First-principles data

Compound, Case, Theory, Remark, Result
hydrogen-terminated Si(110) surface, "band of the Ge-H stretch of GeH bonded to Ge and two Si (2 modes per cell) at the reacting site before the step H* + H* → H2(g) (at two bonded surface atoms (Ge-H and Ge-H)), cell area 1.3 nm²", rev-vdW-DF2, -, mean harmonic wavenumber weighted by IR intensity 1976 cm-1
(101) surface of α-cristobalite SiO2 with 4.9 Q³ silanols/nm², "band of the O-H stretch of hydrogen-bonded OH bonded to Si (the lower in wavenumber of 2 such; one mode per cell) at the reacting site after the step O-H* + Mo(NtBu)2(NMe2)2 → O-Mo(NtBu)2(NMe2)* + HNMe2, cell area 1.6 nm²", r²SCAN+rVV10, such values missed their lab check in r2SCAN+rVV10; the product may have lower forms, harmonic vibrational frequency 3055 cm-1; harmonic band position after H → D exchange 2237 cm-1